When C on Si's site next to N on O's site in α-quartz SiO2 (P3221) (charge -1) is calculated with r2SCAN meta-GGA, the Bader charge of O (one atom 1.8 Å from the defect's centre) is -1.38 e, the Bader charge of O (mean over 2 atoms 1.9 Å from the defect's centre) is -1.38 e, the Bader charge of Si (one atom 2.2 Å from the defect's centre) is 3.18 e, the Bader charge of Si (one atom 2.9 Å from the defect's centre) is 3.22 e, the Bader charge of O (one atom 3.0 Å from the defect's centre) is -1.62 e and the Bader charge of O (one atom 3.2 Å from the defect's centre) is -1.62 e.